Computed values

Ti5Ru3 in P4/mmm, (100) plane strained biaxially by +0.8% / r²SCAN / calculated band gap: 0.00 eV
TiVMoGa4 in I-4m2 / r²SCAN / calculated band gap: 0.00 eV
C3H8ClNO4 in P2_1/c / r2SCAN+D3(BJ)-ATM / calculated band gap: 6.95 eV
Ti2HfS4Se2 in Cm, at 2 GPa / rev-vdW-DF2 / calculated band gap: 0.00 eV
Cd3NbAu4 in P4/mmm, at the lattice parameters of Mg3NbAu4 / r²SCAN / calculated band gap: 0.00 eV
Hf3ZrS5Te3 in P3m1 / HSE / calculated band gap: 0.00 eV
Cd4SSe3 in Pmm2 / r2SCAN+rVV10 / calculated band gap: 1.09 eV
Sn4CGe3 in P3m1, +1.8% shear strain between [0001] and [1-100] / HISS / calculated band gap: 0.00 eV
TaV2Ni6Mg3 in Cmmm / r²SCAN / calculated band gap: 0.00 eV
Nb5MoSn2 in P-4m2, -1% biaxial strain in the (001) plane / GGA-PBEsol / calculated band gap: 0.00 eV
MgZrAg in P4/nmm / PBEsol+SOC / calculated band gap: 0.00 eV
Ba2MnB2O6 in C2/m, ↑↓↑↓ spin stacking of (010) planes / DD-RSH-CAM / calculated band gap: 6.98 eV